Computed values

crystal & case & theory & remark & ΔE$_{elec}$(singlet − triplet) [eV] \\
\hline
gaseous W(CO)(NO)⁺ & triplet, cation of: carbonyl(nitrosyl)tungsten & PBE0-D3(BJ)//ωB97X-D3(BJ) & the singlet is spin-contaminated, so the true gap is probably about twice this; a ground state's spin is unsure & 0.29 \\